First-principles data

According to HSE06 ΔSCF on r2SCAN+rVV10 geometries, a surface Ti atom (bonded to 2 F and 4 O, and to N of the adsorbate; 1.3 Å below the adsorbate-free surface's top heavy atom) beside intact adsorbed pyridine on fluorinated anatase TiO2(101) slab with F densities of 5.2 nm⁻² (terminal) and 5.2 nm⁻² (bridging) (coverage = 0.86/nm2) (remark: its lab check passed, but had no case like this; less sure, as electrons probably drifted into a level that the hole pulls down; less sure for a transition metal in a compound) has a titanium 2p3/2 core-electron binding energy shift (ΔCEBE) from the same level in the substrate of 0.49 eV.